We ran HSE06 on a (112̄0)-oriented film of BaCdOS (~8 Å thick, indexed on the ordered crystal's axes, outermost Ba replaced by Pb) and found that its calculated band gap is 3.5 eV.
When the neutral Sr self-interstitial (Srᵢ) in Sr₃MgAg₈ (Cm) (36 atoms per supercell, pure elements as reference) is calculated with PBEsol (remark: doubtful: a label or description may not fit the structure that was computed), the formation energy is 1.4 eV.
We ran HSE06 on the (100) surface of NbPt2Pd6 (C2/m) (11.1 Å film) and found that its calculated band gap is 0.0 eV.
When Pt₉AgCu₂ (P4/mmm) is calculated with optPBE-vdW, the density of states within about 0.4 eV of the Fermi level is 0.853 states/eV per atom.